First-principles data

When Pt3Pd in Cmmm, No. 65 (in the unit cell of Pt3Cu) is calculated with DFT-r2SCAN, the resistivity ρ at 300 K is 8.6 μΩ-cm. We ran DFT-r2SCAN on Zr3O in R-3c, No. 167 (remark: doubtful) and found that its resistivity ρ at 300 K is 56.7 μΩ-cm. When TiW in Imma, No. 74 (in the unit cell of TiV) is calculated with DFT-PBEsol, the resistivity ρ at 300 K is 16.5 μΩ-cm. When white tin (Sn) is calculated with DFT-PBEsol, the resistivity ρ at 300 K is 9.9 μΩ-cm. Measurements on Sn (I41/amd) find a resistivity of 11 μΩ cm (β (white tin), 273 K). When TaZr2MoP4 in Pmm2, No. 25 (in the unit cell of TaNb2MoP4) is calculated with DFT-r2SCAN, the resistivity ρ at 300 K is 93.4 μΩ-cm. When SrZnSi in I4_1md, No. 109 is calculated with DFT-PBEsol, the resistivity ρ at 300 K is 67.5 μΩ-cm. When VWCN in P3m1, No. 156 is calculated with DFT-r2SCAN (remark: doubtful), the resistivity ρ at 300 K is 25.3 μΩ-cm. When BaPdCuGa in R3m, No. 160 is calculated with DFT-r2SCAN, the resistivity ρ at 300 K is 31.3 μΩ-cm. When ScLiGa2 in R-3m, No. 166 is calculated with DFT-PBEsol, the resistivity ρ at 300 K is 30.6 μΩ-cm. When Li2PtGa in F-43m, No. 216 is calculated with DFT-PBEsol, the resistivity ρ at 300 K is 8.4 μΩ-cm. When NbVB4 in Pmma (2 + 2 superlattice) is calculated with DFT-r2SCAN, the resistivity ρ at 300 K is 16.3 μΩ-cm. We ran DFT-r2SCAN on TiMoNbIr in F-43m, No. 216 (in the unit cell of TiTaNbIr) and found that its resistivity ρ at 300 K is 37.3 μΩ-cm. When MgLaPd2Ge2 in P-3m1, No. 164 is calculated with DFT-PBEsol (remark: doubtful), the resistivity ρ at 300 K is 72.1 μΩ-cm. We ran DFT-PBEsol on Ta2NbCN2 in Pm, No. 6 and found that its resistivity ρ at 300 K is 23.8 μΩ-cm. We ran DFT-r2SCAN on AgPd in P4/nmm, No. 129 (superlattice, 4/4 stacking) and found that its resistivity ρ at 300 K is 11.7 μΩ-cm. We ran DFT-r2SCAN on CaPdCuP2 in I-4m2 and found that its resistivity ρ at 300 K is 16.8 μΩ-cm. We ran DFT-PBEsol on SrIrCuZn in R3m, No. 160 and found that its resistivity ρ at 300 K is 18.7 μΩ-cm. When W2Cu3Zn in P4/mmm (on the lattice of W2Ir3Zn) is calculated with DFT-r2SCAN, the resistivity ρ at 300 K is 18.9 μΩ-cm. When Ca2ScO3 in Immm is calculated with DFT-PBEsol, the resistivity ρ at 300 K is 21.8 μΩ-cm. We ran DFT-r2SCAN on Mg3AuAl3Si2 in P-62m and found that its resistivity ρ at 300 K is 22.2 μΩ-cm. When Ti2VMo2 in R-3m, No. 166 is calculated with DFT-PBEsol, the resistivity ρ at 300 K is 44.4 μΩ-cm. When Ta3NbTi2C6 in P3m1, No. 156 is calculated with DFT-PBEsol, the resistivity ρ at 300 K is 18.6 μΩ-cm. We ran DFT-PBEsol on 1T-NiTe2 in P-3m1, No. 164 and found that its resistivity ρ at 300 K is 18.1 μΩ-cm. When Ti2Zn2Sn in Cmmm (on the lattice of Sc2Zn2Sn) is calculated with DFT-r2SCAN, the resistivity ρ at 300 K is 111.8 μΩ-cm.